Compound, Space group, System, Functional, Remark, Result
rhombohedral lanthanum aluminate, R-3c, "Cr substituting for Al (Cr_Al), most stable geometry for each charge state", HSE06, "rough, as the host's stress is far from linear; the supercell may bias an open shell's anisotropy; not checked against measurements", transition level above the valence band top at a hydrostatic volume change of -1.5% (+1/0) 1.495 eV; transition level above the valence band top at a hydrostatic volume change of +1.5% (+1/0) 1.398 eV; transition level above the valence band top at +2% biaxial strain in the (001) plane (+1/0) 1.246 eV; transition level above the valence band top at -1% strain under uniaxial stress along [100] in the most favourable orientation (+1/0) 1.393 eV; transition level above the valence band top at +1% strain under uniaxial stress along [100] in the most favourable orientation (+1/0) 1.407 eV
"excess W atom dissolved in methylated organosilicate (SiCOH), one –CH3 per Si", -, "charge state q = 0, lowest-energy site per supercell, averaged over supercells", HSE06 on r2SCAN geometries, not checked against measurements; the glass is a bond-switching model, solution energy (against a free W atom) -2.53 eV
cubic Sc2O3, Ia-3, "interstitial H, net spin 0 μB at charge +1 and 1 μB at charge 0", r2SCAN, one charge is never the lowest (negative U); from an extrapolated curve; such values missed their lab check, "relaxation energy (charge 0, from the geometry of charge +1) 3.18 eV"
copper (Cu), Fm-3m, "cleavage fracture on a (111) plane decorated with Bi_Cu substitutional defects, bismuth sheet concentration 2.01/nm², equivalent to 1 in every 9 primitive planar cells, neutral supercell, split at an interlayer distance of 2.06 Å", PBEsol on rescaled r2SCAN geometries, not checked against measurements, relaxed work of separation (both faces together) 2.41 J/m²
β-Si3N4(0001) with 6.0 NH2 and 6.0 NH per nm², -, "reaction N-SiH2(NHtBu)* + N → N-SiH(NHtBu)* + NH (hydrogen abstraction by a radical; following N-H* + SiH2(NHtBu)2 → N-SiH2(NHtBu)* + tBuNH2; the grafted Si is bonded to one NH of the surface), 1.50 nm² cell", RPBE//r2SCAN+rVV10, not checked against measurements, "reaction energy (from the separated reactants to the separated products) 0.10 eV; reaction energy (from the separated reactants to the separated products, at the best site found) -0.15 eV; reaction energy (from the separated reactants to the adsorbed products, before desorption) 0.04 eV; desorption energy of the gaseous product 0.06 eV"
"stack of α-In2Se3 (fourfold side down), α-In2Se3 (fourfold side down) and α-In2Se3 (fourfold side up) (bottom to top) in AbBcA CbBaC AcBbA stacking", -, "site order: bottom to top, uppercase = anion", optB86b-vdW, "not checked against measurements; rough, as the gap is nearly or fully closed; sensitive to the choice of valence shells", interlayer binding energy (per interface) 19.71 meV/Å²
copper dialuminide (CuAl2), I4/mcm, "S randomly substituted for Al, c = 6.2/100 per lattice site, or 9% relative to Al sites only", PBEsol, many defects may have changed form on relaxing, typical distance from S to the nearest S 3.71 Å; typical distance from S to the nearest Cu 2.43 Å; typical distance from S to the nearest Al 2.40 Å; typical distance from Cu to the nearest Cu 2.43 Å; typical distance from Cu to the nearest Al 2.51 Å; typical distance from Al to the nearest Al 2.71 Å
low quartz (silica), -, "Zr substituting for Si neighboring S substituting for O (Zr_Si–S_O), charge +1, spin 1/2, about C1 symmetry, nucleus: O with 2 Si at 1.60 to 1.62 Å, 3.05 Å from the atom with the most spin, the higher in isotropic coupling's size of 2 such", HSE06, -, principal ¹⁷O hyperfine value (smallest in size) 1.82 MHz; principal ¹⁷O hyperfine value (middle in size) 1.87 MHz; principal ¹⁷O hyperfine value (largest in size) -10.5 MHz; core-polarization part of the isotropic ¹⁷O hyperfine coupling 3.21 MHz
"initially bare Ir(100), after adsorbing 13.6 F per nm²", -, "reaction F(g) → F(surface), 1.18 nm² cell", rev-vdW-DF2//r2SCAN+rVV10, r2SCAN+rVV10 missed its lab check, mean reaction energy (from zero up to this coverage) -3.68 eV
zinc-blende GaAs, F-43m, "interstitial As, net spin 1 μB at charge 0 and 0 μB at charge -1, in a metastable form at charge 0", DD-r2SCAN, -, transition level above valence band (0/-1) 0.92 eV; transition level below conduction band (0/-1) 0.43 eV
"initially bare amorphous InGaZnO4, with O replaced by 2 F at 3.4 per nm²", -, "recoil ejection of GaF from the surface, kick along the outward normal to the group GaF as a whole with ligands that it shared with its neighbours, which has 2 Ga-O, 2 Ga-F and 1 F-Zn bonds to the surface and whose Ga lies 1.52 Å below the highest atom, 1.16 nm² cell at 0 K, one trajectory after a recoil of 14.89 eV, the departing fragment being the kicked atoms with any ligands that hung on them, less any that have broken away", r2SCAN molecular dynamics, a learned potential made the glass, kinetic energy of the departing fragment along the normal (at 9.38 fs) 12.78 eV; kinetic energy of the departing fragment along the normal (at 20.16 fs) 9.37 eV; kinetic energy of the departing fragment along the normal (at 32.39 fs) 7.09 eV; kinetic energy of the departing fragment along the normal (at 45.83 fs) 5.19 eV; kinetic energy of the departing fragment along the normal (at 61.88 fs) 3.19 eV; kinetic energy of the departing fragment along the normal (at 83.93 fs) 1.30 eV
gas-phase abstraction Mo((CH3)3CN)2Cl2 + OH → Mo(CH3C(CH2)(CH3)N)((CH3)3CN)Cl2 + H2O, -, -, PW6B95-D3(BJ)//ωB97X-D3(BJ), the same calculation in ωB97M-V missed its lab check on activation energies, "activation enthalpy at 298 K (from separated reactants, doublet path) -18.2 kJ/mol"
wurtzite ZnO, P63mc, "Cu on Zn's site next to N on O's site, charge 0, Cs symmetry, atom: the defect's N, with 1 Cu and 3 Zn as neighbours", r2SCAN, -, "single-atom (Einstein) wavenumber (stiffest axis, with all other atoms held) 568 cm-1; single-atom (Einstein) wavenumber (middle axis, with all other atoms held) 499 cm-1; single-atom (Einstein) wavenumber (softest axis, with all other atoms held) 492 cm-1"
MoOBr2/Si-terminated Mo3Si(110) with an O precoverage of 11.8 nm⁻², -, supercell area of 1.35 nm², r2SCAN+rVV10//rev-vdW-DF2, "the same calculation in rev-vdW-DF2 missed its lab check on clean surfaces; the surface itself rearranges; the layer rearranges into a higher form than its reference, and a lower one may exist; the layer has a lower arrangement that the search missed", adsorption energy (negative if bound) -2.82 eV; change in adsorption energy from the clean surface (positive if weaker) 1.30 eV
CuAu-type In0.5Ga0.5As, -, "Ru substituting for Ga (Ru_Ga), N↑ − N↓ equivalent to 0 μB at q = +1 and 1 μB at q = 0", r2SCAN + one-dimensional multiphonon theory with HSE06 coupling, "one charge would lose its carrier to a band; such values missed their lab check badly, and real capture can be far faster", direct multiphonon capture cross-section at 300 K (hole capture at charge 0) 2.5e-15 cm²
a-In–Ga–Zn–O with cation ratio In:Ga:Zn = 1:3:6, -, "Zn atom (bonded to 4 O at 1.90 to 2.12 Å), defect-free, melt-quenched sample 7", LAK on r2SCAN geometries, "such values missed their lab check; a learned potential made the glass; the sign means little, as η is near 1", quadrupole coupling C_Q of ⁶⁷Zn -23.7 MHz